Computed values

1. NiCu2Au5 (P4/mmm, #123): DFT (r2SCAN) volume per atom 15 Å³/atom
2. Hg4Cd30Te (P3): r²SCAN+rVV10 volume per atom 23 Å³/atom
3. HfTi3Si4 (Pm, #6): DFT (r2SCAN) volume per atom 15 Å³/atom
4. ZnAl31As31Po (Cm, #8): r²SCANh volume per atom 23 Å³/atom
5. LaCdAsTe (P-3m1): r²SCAN+rVV10 volume per atom 31 Å³/atom
6. TaNCl2 (C2/m, #12): r²SCAN+rVV10 volume per atom 23 Å³/atom
7. Zr6Ni7Ga16 (Fm-3m, #225): DFT (r2SCAN) volume per atom 15 Å³/atom
8. Zn16Ge15Sb32Po (P-4, #81): HSEsol volume per atom 28 Å³/atom
9. Ba12Lu23AuO48 (P1): DFT (r2SCAN) volume per atom 15 Å³/atom
10. Nb5MoC6 (Cmcm, #63): DFT (r2SCAN) volume per atom 11 Å³/atom
11. BaLaPd2 (P21/m, #11): DFT (r2SCAN) volume per atom 28 Å³/atom
12. SiNCl (Pca21): r²SCAN+rVV10 volume per atom 17 Å³/atom
13. CuAl2Hf2N5 (R-3m, #166): DFT (r2SCAN) volume per atom 12 Å³/atom
14. TaZn2P3 (Cmc21, #36): DFT (r2SCAN) volume per atom 21 Å³/atom
15. MnHfW3O12 (R-3, #148): hybrid DFT (HSE06) volume per atom 20 Å³/atom
16. Ca3V12O29(BO3) (P1): hybrid DFT (HSE06) volume per atom 14 Å³/atom
17. Ti2RuO6 (P42/mnm): r²SCAN+U volume per atom 11 Å³/atom
18. Ni8PdPt3Ir4O32 (P2, #3): DFT (r2SCAN) volume per atom 10 Å³/atom
19. Cs20IrAs3S16F8 (Amm2): HSEsol volume per atom 35 Å³/atom
20. HgCdTeSe (I212121): r²SCAN+rVV10 volume per atom 32 Å³/atom
21. CaNiGe (P4/nmm, #129): DFT (r2SCAN) volume per atom 19 Å³/atom
22. CaYNiGa3 (Pmmn): DFT (r2SCAN) volume per atom 20 Å³/atom
23. Ag10Te (P4/nmm, #129): r²SCAN+rVV10 volume per atom 18 Å³/atom
24. CuPSe2 (Pbcn, #60): r²SCAN+rVV10 volume per atom 21 Å³/atom